Simulation summary

- cubic boron arsenide (space group F-43m, no. 216), selenium on the arsenic site (SeAs), 1×10²⁰ cm⁻³ of defects in the +1 charge state, neglecting phonon-carrier scattering: HSE06 (partly with r2SCAN force constants) + T-matrix and Boltzmann transport (remark: the same calculation in r2SCAN missed its lab check on dopants that give free carriers) lattice thermal conductivity at 300 K (with only the defect's mass change) 1400 W/(m K), lattice thermal conductivity at 300 K (with only the defect's force-constant change) 1010 W/(m K)
- MgO (space group Fm-3m), As on O's site, charge +1, 2 unpaired electrons, no free-carrier scattering, 1e20 defects/cm³: PBEsol (partly with r2SCAN force constants) + T-matrix and Boltzmann transport (remark: the same calculation in r2SCAN missed its lab check on dopants that give free carriers; the defect's scattering is probably a little low; leaves out scattering by the defect's spin or reorientation) lattice thermal conductivity at 300 K (with only the defect's force-constant change) 34.6 W/(m K)
- alpha-aluminium oxide (space group R-3c, no. 167), iron on the aluminum site (FeAl), charge q = 0, 2S = 5, n_def = 1×10²⁰ cm⁻³: r2SCAN + T-matrix and Boltzmann transport (remark: this method missed its lab check; leaves out scattering by the defect's spin or reorientation) lattice thermal conductivity at 300 K (perpendicular to c) 34.3 W/(m K), lattice thermal conductivity at 300 K (along c) 35.2 W/(m K)
- 4H-SiC (space group P63mc), W on Si's site, 4H polytype, quasi-cubic (k) Si site, charge +2, no free-carrier scattering, averaged over directions: r2SCAN + T-matrix and Boltzmann transport (remark: this method missed its lab check on dopants that give free carriers; the defect's scattering is probably a little low; rough, as it's largely extrapolated to long waves) lattice thermal conductivity at 300 K (1e21 defects/cm³) 37.2 W/(m K)